SrGa2S4 (Fddd) | r²SCAN | vibrational free energy at 50 K: 39 meV/atom | vibrational free energy at 100 K: 35 meV/atom | vibrational free energy at 200 K: 19 meV/atom | vibrational free energy at 298 K: -8 meV/atom | vibrational free energy at 600 K: -130 meV/atom | vibrational free energy at 1000 K: -352 meV/atom
Ag2SO3 (P21/c) | r²SCAN | vibrational free energy at 50 K: 61 meV/atom | vibrational free energy at 100 K: 57 meV/atom | vibrational free energy at 200 K: 39 meV/atom | vibrational free energy at 298 K: 12 meV/atom | vibrational free energy at 600 K: -105 meV/atom | vibrational free energy at 1000 K: -314 meV/atom
CaGaAlSe4 (P4/nbm) | r2SCAN+rVV10 | vibrational free energy at 50 K: 31 meV/atom | vibrational free energy at 100 K: 27 meV/atom | vibrational free energy at 200 K: 6 meV/atom | vibrational free energy at 298 K: -25 meV/atom | vibrational free energy at 600 K: -163 meV/atom | vibrational free energy at 1000 K: -405 meV/atom
PtCr2O6 (Pnnm) | r2SCAN+U | vibrational free energy at 50 K: 77 meV/atom | vibrational free energy at 100 K: 76 meV/atom | vibrational free energy at 200 K: 70 meV/atom | vibrational free energy at 298 K: 58 meV/atom | vibrational free energy at 600 K: -13 meV/atom | vibrational free energy at 1000 K: -161 meV/atom